Computed values

| Crystal | Space group | Method | Bulk modulus B [GPa] | observed |
|---|---|---|---|---|
| Mg<sub>4</sub>ZnO<sub>5</sub> | C2/m | r2SCAN+rVV10 | 175 | - |
| HgGa<sub>4</sub>As<sub>4</sub>Se | Cm | r²SCAN | 66 | - |
| ZrNiSb | Pnma | r²SCAN | 145 | - |
| ZrCoGa | P-62m | r²SCAN | 144 | - |
| SrZr<sub>2</sub>O<sub>5</sub> | Cmcm | r²SCAN | 150 | - |
| CuMg<sub>2</sub>GaS<sub>4</sub> | Pmn2<sub>1</sub> | r²SCAN | 69 | - |
| Pb<sub>3</sub>GeO<sub>5</sub> | P2<sub>1</sub> | r²SCAN | 30 | - |
| Sc<sub>6</sub>Se<sub>2</sub>S<sub>3</sub> | C2/m | r²SCAN | 86 | - |
| ScSbSe<sub>3</sub> | R3m | r2SCAN+rVV10 | 38 | - |
| niningerite (MgS) | - | r²SCAN | 80 | bulk modulus 78.9 GPa |
| Sm<sub>3</sub>Rh<sub>3</sub>Al | Cmcm | r²SCAN | 102 | - |
| sulvanite-type Cu<sub>3</sub>NbSe<sub>4</sub> | - | r2SCAN+rVV10 | 42 | - |